We ran r2SCAN meta-GGA on Hf<sub>3</sub>Ti (space group No. 194) and found that its density of states at the Fermi level is 0.70 per eV per atom.
When EuH2 (space group P63/mmc) is calculated with r2SCAN meta-GGA, the density of states at the Fermi level is 0.065 per eV per atom.